## AlB2 [P6/mmm], Hf atom occupying an Al lattice site, 1 of 18 replaced
AM05 results
remark: doubtful: it includes the strain energy of another functional's geometry
energy of substitution: -1.86 eV

## YZn2Al2 [I4/mmm], In substituting for Al, 1 in 10
r2SCAN results
energy of substitution: 0.34 eV

## D022 TaAl3 [I4/mmm], La atom occupying a Ta lattice site, 1 of 9 replaced
WC results
remark: doubtful: it includes the strain energy of another functional's geometry
energy of substitution: 1.77 eV

## LaZnIn [P6_3mc], Cd atom occupying an In lattice site, 1 of 8 replaced
vdW-DF2 results
remark: doubtful: it includes the strain energy of another functional's geometry
energy of substitution: 0.37 eV

## Ta2GeO6 [Cc], S substituting for O (site 4 of 6), 1 in 24
TM results
remark: doubtful: it includes the strain energy of another functional's geometry
energy of substitution: 4.60 eV

## Pb6Se5Te [Pmmm], Br atom occupying a Se lattice site (site 2 of 3), 1 of 20 replaced
HSE06 results
remark: doubtful: differences from other cells or methods may come from unequal k-meshes, smearings or other settings
energy of substitution: 0.06 eV

## MgGa2 [I4/mmm], Zn atom occupying a Mg lattice site, 1 of 9 replaced
r²SCAN-L results
remark: doubtful: it includes the strain energy of another functional's geometry
energy of substitution: 0.32 eV

## MgZr3N [Cmcm], Ti atom occupying a Zr lattice site (15-fold site), 1 of 18 replaced
PBEsol results
energy of substitution: 0.38 eV